At the hybrid DFT (HSE06) level, the 2p3/2 core orbital of aluminum in zincblende aluminum monophosphide (#216) shows a binding energy from the valence band top of 72.29 eV. At the DFT (r2SCAN) level, the 2p core orbital of gallium in ordered Ga₀.₅Al₁.₅O₃ (#2) (reference: gallium, in space group 64) shows a binding energy from the valence band top of 1115.75 eV, a binding energy shift of -0.65 eV, an initial state part of the shift of -3.05 eV and a screening part of the shift of 2.40 eV. According to hybrid DFT (HSE06), the 3d5/2 core orbital of tin in SnTi₃O₈ (#71) has a binding energy from the valence band top of 481.11 eV. At the DFT (r2SCAN) level, the N 1s core level of ScAlN2 (Pmc21) (reference: TiN, in space group 225) shows a binding energy from the valence band top of 394.53 eV, a binding energy shift of -2.64 eV, an initial state part of the shift of -3.63 eV and a screening part of the shift of 0.99 eV.